DFT results

| formula | symmetry | functional | bandgap difference (lowest direct − fundamental, DD-r2SCANH) [eV] |
|---|---|---|---|
| Cs2CdBr6 | P2/m | DD-r2SCANH with spin-orbit coupling | 0.32 |